Calculated properties

| compound | symmetry | theory | formation energy from the elements [eV atom⁻¹] |
|---|---|---|---|
| La6MnZnN2 | I4/mmm | DFT-LDA | -0.60 |